According to r2SCAN meta-GGA, CaTiAs2 in R-3m has a bulk modulus of 78 GPa.
At the r²SCAN+rVV10 level, MgAs2 in I4122 shows a bulk modulus of 44 GPa.
At the r²SCAN+rVV10 level, ordered Cd0.5Zn0.5Te0.75Se0.25 in C2 shows a bulk modulus of 50 GPa.
According to r²SCAN+U, NiMnSc2O6 in R3 has a bulk modulus of 198 GPa.